[HSEsol] Hf2CN (R3m): density of electronic states g(E) within roughly 0.4 eV on either side of the Fermi level = 0.268 states/eV per atom